Crystal  Symmetry  Theory  Transverse speed of sound in a polycrystal [km/s]  Elastic Debye temperature [K]
Hg2Al3GaSe4Te4  C2, monoclinic  PET-OMAD-S (machine-learned potential)  1.796  194.6
Pd2PtNi5  Cmmm, orthorhombic  MACE-MPA-0 (machine-learned potential)  2.638  376.4